Calculated properties

Q: What does GGA-PBEsol give for BaCdAl₂Si (space group Imm2, #44)?
A: The bulk modulus is 59 GPa.